DFT results

When Ba5NiSn2 in Fmmm, #69 is calculated with r²SCAN, the mass density is 5.03 g/cm3 and the atomization energy per atom is 3.13 eV per atom.

We ran r²SCAN+U on ZnNiF6 in R-3 and found that its mass density is 4.47 g/cm3 and its E_compound − E_competing phases is -61 meV/atom.

Measurements on CrS (phase not stated) find a density of 4.09 g/cm³ and a cohesive energy of 824 kJ/mol (heats of formation). We ran r²SCAN on chromium(II) sulfide (CrS) in P42/mmc, #131 and found that its mass density is 3.46 g/cm3 and its atomization energy per atom is 4.01 eV per atom.

As measured, FeTe2 (Pnnm) has a density of 8.094 g/cm³ (300 K) and a cohesive energy of 3.02 eV per atom (atomization enthalpy at 298 K, from formation enthalpy). When marcasite FeTe2 in Pnnm (no spin) is calculated with r²SCAN, the mass density is 8.13 g/cm3 and the atomization energy per atom is 3.13 eV per atom.

When CrRe3B2 in Cmmm, #65 is calculated with r²SCAN, the mass density is 15.75 g/cm3, the atomization energy per atom is 6.69 eV per atom and the total DOS at the Fermi energy is 0.45 per eV per atom.

When Rb5Sc3Mo2S10 in C2/m, #12 is calculated with r²SCAN+rVV10, the mass density is 3.83 g/cm3, the E_compound − E_competing phases is 51 meV/atom and the atomization energy per atom is 4.58 eV per atom.

When LuSbO4 in P21/c is calculated with r²SCAN, the mass density is 8.22 g/cm3, the E_compound − E_competing phases is -65 meV/atom and the atomization energy per atom is 5.64 eV per atom.

When K3TlAc4Se8 in C2/m, #12 is calculated with r²SCAN+rVV10, the mass density is 5.70 g/cm3, the E_compound − E_competing phases is 8 meV/atom and the atomization energy per atom is 4.61 eV per atom.

When URh2Ge2 in P4/nmm, #129 is calculated with r²SCAN, the mass density is 10.98 g/cm3, the E_compound − E_competing phases is -26 meV/atom, the atomization energy per atom is 5.53 eV per atom and the total DOS at the Fermi energy is 0.79 per eV per atom.

When LiYbAlF6 in P-31c, #163 is calculated with r²SCAN, the mass density is 4.96 g/cm3, the E_compound − E_competing phases is -6 meV/atom and the atomization energy per atom is 5.17 eV per atom.

We ran r²SCAN+U on BeFeAlO4 in Imma, #74 and found that its mass density is 4.21 g/cm3 and its E_compound − E_competing phases is 138 meV/atom.

We ran r²SCAN+U on LiCr2O4 in Imma, #74 and found that its mass density is 4.31 g/cm3 and its E_compound − E_competing phases is 105 meV/atom.

When Na2Zn2W3O12 in P1, #1 is calculated with r²SCAN, the mass density is 5.36 g/cm3 and the atomization energy per atom is 5.45 eV per atom.

We ran r²SCAN on Zn3NiS4 in R3m, #160 and found that its mass density is 4.22 g/cm3, its E_compound − E_competing phases is 44 meV/atom, its atomization energy per atom is 3.42 eV per atom and its total DOS at the Fermi energy is 0.16 per eV per atom.

We ran r²SCAN on NaNb(BO3)2 in R-3c, #167 and found that its mass density is 3.47 g/cm3, its E_compound − E_competing phases is 35 meV/atom and its atomization energy per atom is 6.33 eV per atom.

We ran r²SCAN on LiMg2AgC6 in P-1, #2 and found that its mass density is 2.56 g/cm3 and its atomization energy per atom is 4.98 eV per atom.

We ran r²SCAN+U on Na2FeTeO6 in R3, #146 and found that its mass density is 4.41 g/cm3 and its E_compound − E_competing phases is 16 meV/atom.

Measurements on IrSbSe (pyrite type, P213) find a density of 11.04 g/cm³ (298 K, ordered, X-ray density). When IrSbSe in Pca21, #29 is calculated with r²SCAN, the mass density is 10.80 g/cm3, the E_compound − E_competing phases is -122 meV/atom and the atomization energy per atom is 4.61 eV per atom.

We ran r²SCAN on Cs6Cr5S8 in Cm, #8 and found that its mass density is 3.72 g/cm3, its E_compound − E_competing phases is 12 meV/atom and its atomization energy per atom is 3.49 eV per atom.

In the lab, K2CuF4 (I4/mmm) shows a density of 3.29 g/cm³. When potassium tetrafluorocuprate(II) (K2CuF4) in I4/mmm, #139 is calculated with r²SCAN+rVV10, the mass density is 3.45 g/cm3, the E_compound − E_competing phases is 14 meV/atom and the atomization energy per atom is 3.94 eV per atom.

We ran r²SCAN+rVV10 on InSiI5 in C2/c and found that its mass density is 4.35 g/cm3, its E_compound − E_competing phases is 69 meV/atom and its atomization energy per atom is 2.54 eV per atom.

We ran r²SCAN on Heusler Co2MnSb and found that its mass density is 9.18 g/cm3, its E_compound − E_competing phases is -22 meV/atom, its atomization energy per atom is 3.97 eV per atom and its total DOS at the Fermi energy is 0.20 per eV per atom.

When MgWN2 in P63/mmc is calculated with PBE, the mass density is 9.94 g/cm3, the E_compound − E_competing phases is -295 meV/atom and the atomization energy per atom is 6.00 eV per atom.

When C3S2Cl4 in P-1, #2 is calculated with vdW-DF2, the mass density is 1.93 g/cm3.

When CaSc2F8 in C2/m is calculated with r²SCAN, the mass density is 3.87 g/cm3, the E_compound − E_competing phases is 44 meV/atom and the atomization energy per atom is 5.77 eV per atom.

We ran r²SCAN on La3TiSb5 in P63/mcm, #193 and found that its mass density is 7.05 g/cm3, its E_compound − E_competing phases is -1 meV/atom, its atomization energy per atom is 4.41 eV per atom and its total DOS at the Fermi energy is 0.31 per eV per atom.

When Li2CuAlP2 in I-42d, #122 is calculated with r²SCAN+rVV10, the mass density is 3.12 g/cm3, the E_compound − E_competing phases is 32 meV/atom and the atomization energy per atom is 3.67 eV per atom.

We ran r²SCAN+U on KLaBiFeO6 in P21, #4 and found that its mass density is 6.71 g/cm3 and its E_compound − E_competing phases is 25 meV/atom.

When CsCu4S4I in Cmmm, #65 is calculated with r²SCAN, the mass density is 4.51 g/cm3, the atomization energy per atom is 3.38 eV per atom and the total DOS at the Fermi energy is 0.936 per eV per atom.

We ran r²SCAN on K3Mn2P2F in I4/mmm, #139 and found that its mass density is 2.81 g/cm3, its E_compound − E_competing phases is 33 meV/atom and its atomization energy per atom is 3.30 eV per atom.

When RbBiFe2O5 in Cmc21, #36 is calculated with r²SCAN+rVV10, the mass density is 5.99 g/cm3, the E_compound − E_competing phases is 31 meV/atom and the atomization energy per atom is 4.69 eV per atom.

When O3-NaVO2 is calculated with PBE, the mass density is 4.21 g/cm3, the E_compound − E_competing phases is 49 meV/atom, the atomization energy per atom is 5.24 eV per atom and the total DOS at the Fermi energy is 0.32 per eV per atom.